Computed values

Crystal & Space group & Method & Remark & Excess enthalpy over a mechanical mixture of P$\bar{3}$m1 Cs$_3$P$_2$Cl$_9$ and P$\bar{3}$m1 Cs$_3$P$_2$Br$_9$ [meV/atom] \\
\hline
monoclinic Cs$_3$P$_2$BrCl$_8$ & C2/m & PBEsol+D3(BJ) & doubtful: it includes the strain energy of another functional's geometry & 2.602 \\
monoclinic Cs$_3$P$_2$Br$_7$Cl$_2$ & Cm & PBEsol+D3(BJ) & doubtful: it includes the strain energy of another functional's geometry & 6.187 \\